Computed values

## Rb2NaTiOF5 [I4mm]
WC results
reciprocal of the direction-averaged inverse hole effective mass: 4.126 m_0

## ordered AuMg0.5Zn0.5 [P4/mmm]
r²SCAN results
theoretical energy gap: 0.00 eV

## MgTiF6 [Fm-3m]
SOGGA results
lowest zone-center optical phonon frequency (negative if imaginary): 15.66 cm^-1
relative permittivity εr (electronic contribution, averaged over directions): 2.225
mean long-wavelength refractive index: 1.492
ne − no: 0.000

## NiC2N2Se2 [C2/m]
HSE06 results
highest spin magnetic moment among all atomic sites: 1.530 μB

## α-gallia, +2% biaxial strain in the (10-10) plane
HSE06 results
theoretical min. direct gap: 4.419 eV
expt.: unstrained Ga2O3 (α (corundum), R-3c): smallest direct gap 5.3 eV

## A15 Ta3Si
HSE06 results
DOS within ~0.4 eV of EF: 0.780 states/eV per atom
largest normal-mode wavenumber at the simulation cell's Brillouin-zone center: 259.4 cm^-1

## YRu2B2 [I4/mmm]
r²SCAN results
remark: without LO-TO splitting
highest Γ-point phonon frequency: 589 cm^-1

## Ti6HfNb2In3 [Cmmm], +2.4% biaxial strain in the (001) plane, other dimensions held
HSE06 results
theoretical energy gap: 0.00 eV

## Ge5Si [P3m1], +0.8% uniaxial strain along [0001]
PBEsol on HSE06 bands with spin–orbit coupling results
remark: doubtful
μn (directional avg., T = 300 K): 2670 cm²/(V s)
electron mobility μe in the loading direction at T = 300 K: 3425 cm²/(V s)
average electron mobility perpendicular to the stress at 300 K: 2292 cm²/(V s)
isotropically averaged hole mobility (T = 300 K): 3461 cm²/(V s)
hole mobility parallel to the applied stress at 300 K: 1130 cm²/(V s)
average μh normal to the stress axis at 300 K: 4627 cm²/(V s)

## Pb6CdSTe6 [R3m], +1.5% biaxial strain in the (0001) plane, other dimensions held
GGA-PBEsol results
lowest zone-center optical phonon frequency (negative if imaginary): 19.90 cm^-1

## AuSn [P21/m]
AM05 results
DOS within ~0.2 eV of EF: 0.410 states/eV per atom
average vF: 10.14 10⁵ m/s

## Ca2CN2Cl2 [C2/m]
N12 results
remark: without LO-TO splitting
highest Γ-point phonon frequency: 2134 cm^-1